Simulation summary

Compound	Symmetry	Case	Method	Result
KSn3P3	Pnma, orthorhombic	-2.4% uniaxial strain parallel to [010]	PET-MAD-S 1.6 (machine-learned potential)	strain energy 3.857 meV per atom; applied uniaxial stress (σ > 0 for tension) -1.808 GPa
Mg4GeSiO8	P3m1	+1.6% uniaxial strain along [0001], other dimensions held	PET-MAD-S 1.6 (machine-learned potential)	strain energy 2.845 meV per atom; applied uniaxial stress (σ > 0 for tension) 5.293 GPa
Hg2SnSe4	I-4	-1% biaxial strain in the (001) plane	DFT (LDA)	strain energy 1.002 meV per atom; average in-plane stress (tensile positive) -0.585 GPa
B2 W0.5Mo0.5	-	-4.5% uniaxial strain parallel to [111]	EAM (force field)	strain energy 41.30 meV per atom; applied uniaxial stress (σ > 0 for tension) -19.62 GPa
SnWO5	Pm, monoclinic	biaxially strained by +1.5% in the (001) plane	DFT-PBEsol	strain energy 4.687 meV per atom; average in-plane stress (tensile positive) 4.038 GPa
GeHf2O6	C222, orthorhombic	biaxially strained by +1.5% in the (100) plane	PET-OMat-S (machine-learned potential)	strain energy 2.345 meV per atom; average in-plane stress (tensile positive) 1.164 GPa
In2Ga2S3Se	P3m1	+0.5% biaxial strain in the (0001) plane	PBE+D3(BJ)	strain energy 0.313 meV per atom; average in-plane stress (tensile positive) 0.495 GPa
ordered W0.25Mo0.75N	C2/m, monoclinic	biaxially strained by +1.2% in the (100) plane	PET-MAD-S 1.6 (machine-learned potential)	strain energy 4.029 meV per atom; average in-plane stress (tensile positive) 5.461 GPa
HfNb5N6	C2/m	+0.75% uniaxial strain along [100]	SevenNet-0 (machine-learned potential)	strain energy 0.400 meV per atom; applied uniaxial stress (σ > 0 for tension) 1.524 GPa
ordered Ga0.5Al0.5N	P3m1, trigonal	biaxially strained by +2% in the (0001) plane	PET-OMAD-S (machine-learned potential)	strain energy 11.42 meV per atom; average in-plane stress (tensile positive) 8.105 GPa
Li5NCl2	R-3m, rhombohedral	uniaxial [1-100] strain of +1.5%, laterally clamped	r2SCAN+D3(BJ)-ATM	strain energy 0.845 meV per atom; applied uniaxial stress (σ > 0 for tension) 1.334 GPa
ordered Ba0.5Ca0.5TiO3	Imm2, orthorhombic	biaxially strained by +1% in the (100) plane	DFT-PBEsol	strain energy 1.938 meV per atom; average in-plane stress (tensile positive) 2.788 GPa
MoSeTe	P-3m1, trigonal	(0001) biaxial strain, ε∥ = -3.6%, ε⊥ = 0	DFT (LDA)	strain energy 40.46 meV per atom; average in-plane stress (tensile positive) -8.796 GPa
chalcopyrite BeSnAs2	I-42d, tetragonal	+1% uniaxial strain parallel to [110]	DFT-r2SCAN	strain energy 0.828 meV per atom; applied uniaxial stress (σ > 0 for tension) 1.188 GPa
FeNiB2	Pmc21, orthorhombic	+2.25% shear, axes [001] and [010]	PET-MAD-S 1.6 (machine-learned potential)	strain energy 1.610 meV per atom; shear stress σs 3.037 GPa
Ga2TeSe	P-3m1	+2.4% biaxial strain in the (0001) plane	PBEsol+D3(BJ)	strain energy 8.779 meV per atom; average in-plane stress (tensile positive) 2.011 GPa